Crystal, Space group, Functional, Incompressibility [GPa], observed
cubic europium iron garnet, Ia-3d, revPBE+D3, 130, "bulk modulus = 155 GPa (garnet, single crystal, 298 K, from single-crystal stiffnesses)"
niobium tin carbide MAX phase, P63/mmc, r²SCANh, 180, bulk modulus = 180 GPa (MAX phase)
diaoyudaoite (sodium beta-alumina), -, LAK, 166, "bulk modulus = 150 GPa (beta alumina, ceramic, nominal composition)"
BaV2O6·H2O, P212121, DFT-r2SCAN, 34, -